Simulation summary

1. Sc3MgRh in C2/m: r2SCAN mean Bader basin volume (Sc) 15.8 Å³, mean Bader basin volume (Mg) 22.5 Å³, mean Bader basin volume (Rh) 34.1 Å³
2. orthorhombic Ba₃InBi₃ in Pnma: r2SCAN+rVV10 mean Bader basin volume (Ba) 31.4 Å³, mean Bader basin volume (In) 29.2 Å³, mean Bader basin volume (Bi) 53.9 Å³